First-principles data

formula; case; method; remark; shortest pseudocubic lattice parameter [angstrom]; bpc (apc ≤ bpc ≤ cpc) [angstrom]; longest pseudocubic lattice constant [angstrom]
t-phase ZrO2 (P42/nmc) with 6.25% Nd (cation-site basis) and 1.56% compensating O vacancies (O-site basis); clamped to the polar phase's (111) plane at -2% biaxial strain, in its own lowest orientation, one quasi-random Zr30Nd2O63 cell; r2SCAN; "not checked against measurements; the tetragonal cell is distorted, and is tetragonal only on average"; 5.104; 5.139; 5.207